Calculated properties

Ba2O6PtTi (space group Fm-3m, #225) | LDA | isotropic shear modulus μ (Hill approximation) 106.1 GPa | Young's modulus (Voigt–Reuss–Hill average) 270.2 GPa | C11 347.4 GPa | C12 124.3 GPa | C44 102.7 GPa
MgNi3S4 (space group P-43m) | MACE-MPA-0 (machine-learned potential) | isotropic shear modulus μ (Hill approximation) 15.08 GPa | Young's modulus (Voigt–Reuss–Hill average) 40.22 GPa | C11 75.92 GPa | C12 22.33 GPa | C44 10.06 GPa | Poisson's ratio (Voigt–Reuss–Hill average) 0.333
Al5P4Sb (space group I-4, #82) | PET-OMat-S (machine-learned potential) | isotropic shear modulus μ (Hill approximation) 42.31 GPa | Young's modulus (Voigt–Reuss–Hill average) 106.6 GPa | C11 121.4 GPa | C12 44.82 GPa | C13 54.40 GPa | C33 113.8 GPa
BaBi2O6 (space group P-31m) | PET-OMat-S (machine-learned potential) | isotropic shear modulus μ (Hill approximation) 27.65 GPa | Young's modulus (Voigt–Reuss–Hill average) 72.69 GPa | C11 139.3 GPa | C12 72.99 GPa | C13 37.13 GPa | C33 69.84 GPa
CdGeNa2Se4 (space group I-4, #82) | PET-MAD-S 1.6 (machine-learned potential) | isotropic shear modulus μ (Hill approximation) 8.13 GPa | Young's modulus (Voigt–Reuss–Hill average) 22.22 GPa | C11 50.64 GPa | C12 24.37 GPa | C13 25.43 GPa | C33 24.65 GPa
Hf2NiSn3 (space group R-3m) | GGA-PBEsol | isotropic shear modulus μ (Hill approximation) 47.54 GPa | Young's modulus (Voigt–Reuss–Hill average) 125.3 GPa | C11 160.5 GPa | C12 84.73 GPa | C13 72.46 GPa | C33 266.5 GPa
Mg2Se3Te2Zn3 (space group Cm, #8) | GGA-PBEsol | isotropic shear modulus μ (Hill approximation) 19.63 GPa | Young's modulus (Voigt–Reuss–Hill average) 52.17 GPa | Poisson's ratio (Voigt–Reuss–Hill average) 0.329 | longitudinal wave velocity of the polycrystalline aggregate 4.057 km s⁻¹ | aggregate shear-wave velocity VS 2.048 km s⁻¹ | Debye temperature from elastic constants 230.3 K
Hf2Ti2CN3 (space group P4mm) | PET-OMat-S (machine-learned potential) | isotropic shear modulus μ (Hill approximation) 157.7 GPa | Young's modulus (Voigt–Reuss–Hill average) 390.2 GPa | C11 485.2 GPa | C12 183.7 GPa | C13 119.5 GPa | C33 426.3 GPa